Calculations on Ta on Ga's site in β-Ga2O3 (C2/m) (on the Ga site with 6 O neighbours at a mean 2.00 Å, net spin 0 μB at charge +2 and 1 μB at charge +1) with HISS yield a mass-weighted displacement ΔQ between the charge states (+2/+1) of 1.84 amu^½ Å and a largest displacement of an atom between the charge states (+2/+1) of 0.14 Å.

Calculations on an N atom (bonded to 2 C and Ti; one of 3 alike) of intact adsorbed Ti(NMe2)4 on F-terminated Si(100)-(2×1) (one F per dimer atom) (coverage 0.85 per nm²) with r2SCAN+rVV10 (remark: partly dissociated, with a bond stretched by over 18%; at best metastable, as a reacted form is lower) yield a bond length N-C of 1.45 Å, a bond length N-Ti of 1.91 Å and a height above the adsorbate-free surface's top heavy atom of 3.2 Å.

Calculations on an O atom (bonded to 2 In and 1 Zn; 3.08 Å from the defect) at an O vacancy holding two H (charge 0; as two H on metals; the missing O was bonded to 4 In; nearest metals In at 1.7 Å, In at 2.4 Å, In at 2.4 Å, In at 2.8 Å and Zn at 3.7 Å) in amorphous In-Zn oxide (In:Zn = 2:1) with LAK on r2SCAN geometries (remark: such values missed their lab check; a learned potential made the glass; includes a lasting rearrangement of the glass) yield a quadrupole coupling C_Q of ¹⁷O of 4.02 MHz.

Calculations on a Zn atom (bonded to 4 O; 3.78 Å from the defect) at interstitial H (charge -1; as H on metal; nearest metals Zn at 1.6 Å, Ga at 2.9 Å, In at 3.0 Å, Zn at 3.0 Å and In at 3.5 Å) in amorphous phase of In-Ga-Zn-O with 2:1:2 cation stoichiometry with LAK on r2SCAN geometries (remark: such values missed their lab check; a learned potential made the glass; usually not the lowest form at this charge) yield a quadrupole coupling C_Q of ⁶⁷Zn of -20.6 MHz.

Calculations on the etch step (*Ge)GeF3 + H(g) → *Ge• + GeHF3(g) (H• breaking the last Ge-Ge back bond) on Ge(111) with one H bonded to every outermost Ge atom (1.25 nm² cell) with r2SCAN+rVV10 yield a zero-point correction to the reaction energy (from the separated reactants to the separated products) of 0.20 eV.

With r2SCAN meta-GGA, we obtain for the B_Si-B_C complex in 3C-silicon carbide (3C polytype, charge +1, C3v symmetry, atom: the defect's B nearest to C, with 3 C as neighbours) (remark: a nearby empty level may soften the modes too much; may depend on the cell's size and k-points) an on-site force constant (stiffest axis, with all other atoms held) of 21.3 eV/Å², an on-site force constant (middle axis, with all other atoms held) of 20.6 eV/Å² and an on-site force constant (softest axis, with all other atoms held) of 13.6 eV/Å².

Calculations on the C_N-Be_B complex in hexagonal boron nitride (at the measured lattice, charge +1, spin 1/2, about Cs symmetry, nucleus: N with 3 B at 1.44 to 1.45 Å, 2.49 Å from the atom with the most spin, mean of 2 alike) with HSE06 hybrid DFT yield an isotropic ¹⁴N hyperfine coupling a of 4.01 MHz, an axial ¹⁴N hyperfine coupling b (A∥ = a + 2b) of 2.07 MHz, a quadrupole coupling eQVzz/h of ¹⁴N of 0.25 MHz, a field-gradient asymmetry η of 0.57, a net spin on the atom (in its Voronoi cell) of 0.037 electrons and a net s spin on the atom (in its PAW sphere) of 0.002 electrons.

With r2SCAN meta-GGA, we obtain for an O atom (bonded to 4 In; 3.07 Å from the defect) at an O vacancy holding one H (charge -1; as H on metal; the missing O was bonded to 2 In and 1 Ga; nearest metals In at 1.6 Å, Ga at 1.8 Å, In at 2.2 Å, In at 3.5 Å and In at 3.5 Å) in In-Ga-O in the amorphous phase (In:Ga at. ratio 2:1) (remark: not checked against measurements; a learned potential made the glass; it may ionize in a larger cell; metals trap two of the electrons, and in HSE06 such forms are almost never as stable as charge +1; without the cell's charged background, about 0.2 eV higher per unit of positive charge; with the core hole its sign may differ) an initial-state O 1s binding-energy shift (relative to its element's mean in the defect-free film) of 0.10 eV and an initial-state O 1s binding-energy shift (relative to the same atom without the defect) of 0.08 eV.

With DD-r2SCAN, we obtain for the Va_In-N_O complex in bixbyite indium oxide (on the In site with 6 O neighbours at a mean 2.19 Å, net spin 1 μB at charge +3 and 0 μB at charge +2) (remark: it has rearranged away from the named sites; one charge is never the lowest (negative U); the same atoms are lower as another defect; such values missed their lab check) a relaxation energy (charge +3, from the geometry of charge +2) of 1.05 eV, a Huang Rhys factor (charge +3, from the geometry of charge +2) of 33, an effective phonon energy (charge +3, along the +3/+2 configuration coordinate) of 27 meV, a relaxation energy (charge +2, from the geometry of charge +3) of 1.16 eV, a Huang Rhys factor (charge +2, from the geometry of charge +3) of 34 and an effective phonon energy (charge +2, along the +3/+2 configuration coordinate) of 31 meV.

Calculations on an In atom (with a share of the trapped electrons; neighbours O at 2.15, 2.17, 2.29 and 2.44 Å; nearest metal Zn at 2.75 Å; 3.81 Å from the defect) at interstitial H (charge -1; as a hydroxyl; nearest metals Zn at 2.4 Å, Ga at 2.4 Å, Ga at 2.5 Å, Ga at 2.7 Å and In at 2.9 Å) in amorphous In-Ga-Zn oxide (In:Ga:Zn = 3:2:1) with r2SCAN meta-GGA (remark: a learned potential made the glass; metals trap two of the electrons, and in HSE06 such forms are almost never as stable as charge +1; includes a lasting rearrangement of the glass) yield a gain of s electrons in the atom's sphere (relative to the same atom without the defect) of 0.12.

With PBE0-D3(BJ) on r2SCAN+rVV10 geometries, we obtain for the reaction Si-C + CH3OH → Si-OCH3 + H-C of one molecule with one Si-C bond in SiBCN (amorphous, 8 at% H, model formula Si28B24N54C8H10) (lowest found in a search over such bonds) (remark: the same calculation in r2SCAN+rVV10 missed its lab check on reaction energies; the glass is a bond-switching model; this glass's gap and easiest reactions may be those of defects; the attacked bond doesn't fully break) a reaction energy (from the free gas and the empty glass, negative if favourable) of -3.10 eV.

With r2SCAN meta-GGA, we obtain for the point defect F_O in α-alumina (net spin 1 μB at charge 0 and 0 μB at charge -1) (remark: one charge is never the lowest (negative U); it has rearranged away from the named sites) a mass-weighted displacement ΔQ between the charge states (0/-1) of 5.65 amu^½ Å and a largest displacement of an atom between the charge states (0/-1) of 0.93 Å.